Computed values

Crystal	System	Method	Remark	Nuclear quadrupole coupling constant C_Q of ¹⁷O [MHz]
low-density amorphous InGaZnO4 (5.53 g/cm³)	O atom (bonded to 2 In, 1 Ga and 1 Zn; 2.96 Å from the defect) at interstitial H (charge -1; as H on metal; nearest metals In at 1.9 Å, In at 2.3 Å, Ga at 3.2 Å, In at 3.2 Å and In at 3.3 Å)	HSE06 on r²SCAN geometries	such values missed their lab check; a learned potential made the glass; usually not the lowest form at this charge	-2.25